According to r²SCAN, an unsupported 0.67-nm-thick nanosheet with (10-11) faces, made of titanium (Ti) (P63/mmc) (6 atomic layers thick, outermost Ti layer on each side 0.37 Å from the subsurface layer before relaxation) (remark: magnetic here, unlike the bulk, perhaps spuriously; functionals differ widely on its moments) has a largest atomic magnetic moment of 1.08 μB, a lowest atomic magnetic moment (negative if opposed to the largest) of -1.08 μB and a net sum of the atomic magnetic moments (per 6-atom cell) of 0.00 μB. According to RPBE on rescaled r2SCAN geometries, a free-standing [0001] nanowire (d = 2.05 nm) of molybdenum monophosphide (MoP) (P-6m2) (modeled as a periodic Mo37P36 cell of 73 atoms) (remark: functionals differ widely on its moments; its moments gain little, and may vanish with more k-points) has a largest atomic magnetic moment of 0.00 μB. At the GGA-PBEsol level, cleavage on the (10-11) plane of Co (P63/mmc) (cut between atomic planes 1.56 Å apart) shows a largest atomic magnetic moment (at a rigid opening of 0.15 Å) of 1.68 μB, a largest atomic magnetic moment (at a rigid opening of 0.3 Å) of 1.72 μB, a largest atomic magnetic moment (at a rigid opening of 0.45 Å) of 1.76 μB, a largest atomic magnetic moment (at a rigid opening of 0.56 Å) of 1.78 μB, a largest atomic magnetic moment (at a rigid opening of 0.6 Å) of 1.79 μB and a largest atomic magnetic moment (at a rigid opening of 0.8 Å) of 1.81 μB. At the r²SCAN level, mode I cleavage on (001) in Rh2Si (Pnma) (Co2Si-type cell with c > a > b, cleaved at a 0.80 Å layer spacing, leaving Rh atoms topmost on each face) (remark: r2SCAN probably overstates the clean faces' magnetism) shows a largest atomic magnetic moment (at a rigid opening of 2.6 Å) of 0.29 μB, a largest atomic magnetic moment (at a rigid opening of 3.6 Å) of 0.32 μB and a largest atomic magnetic moment (rigidly separated, far apart) of 0.31 μB. At the r²SCAN level, an unsupported 1.75-nm-thick nanosheet with (100) faces, made of cobalt monosilicide (CoSi) (P213) (32 atomic layers thick, Co/Si termination on both sides, each cut 0.87 Å above the adjacent Co/Si layer, ordered N adsorption on the top side at a coverage of 5.2 atoms/nm²) (remark: magnetic here, unlike the bulk, perhaps spuriously; functionals differ widely on its moments) shows a largest atomic magnetic moment of 0.86 μB, a lowest atomic magnetic moment (negative if opposed to the largest) of -0.63 μB and a net sum of the atomic magnetic moments (per 33-atom cell) of 1.71 μB. At the r²SCAN level, a free-standing 0.69 nm thick (100) film of NbAs (I41md) (4 atomic layers, with 2.4 N atoms/nm² adsorbed in an ordered layer on the top face) (remark: magnetic here, unlike the bulk, perhaps spuriously; functionals differ widely on its moments) shows a largest atomic magnetic moment of 0.23 μB, a lowest atomic magnetic moment (negative if opposed to the largest) of -0.02 μB and a net sum of the atomic magnetic moments (per 17-atom cell) of 0.39 μB. At the r²SCAN level, a free-standing 1.02 nm diameter [110] nanowire of TaN (Fm-3m) (24 atoms per repeat, as Ta12N12) (remark: magnetic here, unlike the bulk, perhaps spuriously; another spin state competes) shows a largest atomic magnetic moment of 0.43 μB, a lowest atomic magnetic moment (negative if opposed to the largest) of -0.06 μB and a net sum of the atomic magnetic moments (per 24-atom cell) of 0.75 μB. At the RPBE on rescaled PBEsol geometries level, a free-standing 3 nm thick (111) film of Ni (Fm-3m) (15 atomic layers) shows a largest atomic magnetic moment of 0.71 μB, a lowest atomic magnetic moment (negative if opposed to the largest) of 0.66 μB and a net sum of the atomic magnetic moments (per 15-atom cell) of 10.13 μB. According to r²SCAN, a free-standing [110] nanowire (d = 0.6 nm) of tantalum(IV) carbide (TaC) (Fm-3m) (modeled as a periodic Ta4C4 cell of 8 atoms) (remark: magnetic here, unlike the bulk, perhaps spuriously) has a largest atomic magnetic moment of 0.34 μB, a lowest atomic magnetic moment (negative if opposed to the largest) of -0.34 μB and a net sum of the atomic magnetic moments (per 8-atom cell) of 0.00 μB. According to PBEsol on rescaled r2SCAN geometries, a free-standing [10-10] nanowire (d = 0.47 nm) of Ni2Al3 (P-3m1) (modeled as a periodic Al5Ni4 cell of 9 atoms) (remark: partly reconstructed from the ideal cut; functionals differ widely on its moments; its moments gain little, and may vanish with more k-points) has a largest atomic magnetic moment of 0.00 μB. At the PBEsol on rescaled r2SCAN geometries level, a free-standing [110] nanowire (d = 0.48 nm) of ditantalum silicide (Ta2Si) (I4/mcm) (modeled as a periodic Ta6Si4 cell of 10 atoms) shows a largest atomic magnetic moment of 0.19 μB, a lowest atomic magnetic moment (negative if opposed to the largest) of -0.10 μB and a net sum of the atomic magnetic moments (per 10-atom cell) of 0.12 μB. According to PBEsol on rescaled r2SCAN geometries, a free-standing [100] nanowire (d = 0.47 nm) of hafnium disilicide (HfSi2) (Cmcm) (modeled as a periodic HfSi3 cell of 4 atoms) has a largest atomic magnetic moment of 0.36 μB, a lowest atomic magnetic moment (negative if opposed to the largest) of 0.03 μB and a net sum of the atomic magnetic moments (per 4-atom cell) of 0.45 μB. According to RPBE on rescaled r2SCAN geometries, a free-standing [100] nanowire (d = 0.94 nm) of zirconium trialuminide (Al3Zr) (I4/mmm) (Strukturbericht D0₂₃, 16 atoms per translational repeat, stoichiometry Al12Zr4) (remark: its moments gain little, and may vanish with more k-points) has a largest atomic magnetic moment of 0.11 μB, a lowest atomic magnetic moment (negative if opposed to the largest) of 0.00 μB and a net sum of the atomic magnetic moments (per 16-atom cell) of 0.34 μB. At the PBEsol on rescaled r2SCAN geometries level, a free-standing [111] nanowire (d = 0.58 nm) of ScAl (Pm-3m) (modeled as a periodic Al4Sc4 cell of 8 atoms) (remark: partly reconstructed from the ideal cut) shows a largest atomic magnetic moment of 0.50 μB, a lowest atomic magnetic moment (negative if opposed to the largest) of 0.00 μB and a net sum of the atomic magnetic moments (per 8-atom cell) of 1.60 μB. According to PBEsol on rescaled r2SCAN geometries, a free-standing [111] nanowire (d = 0.56 nm) of osmium monosilicide (OsSi) (Pm-3m) (modeled as a periodic Os5Si5 cell of 10 atoms) (remark: partly reconstructed from the ideal cut; its moments gain little, and may vanish with more k-points) has a largest atomic magnetic moment of 0.43 μB, a lowest atomic magnetic moment (negative if opposed to the largest) of 0.00 μB and a net sum of the atomic magnetic moments (per 10-atom cell) of 1.04 μB. At the r²SCAN level, an unsupported 0.36-nm-thick nanosheet with (110) faces, made of Al2Sc (Fd-3m) (3 atomic layers, symmetric Al termination) (remark: magnetic here, unlike the bulk, perhaps spuriously) shows a largest atomic magnetic moment of 0.26 μB, a lowest atomic magnetic moment (negative if opposed to the largest) of -0.08 μB and a net sum of the atomic magnetic moments (per 8-atom cell) of 0.49 μB.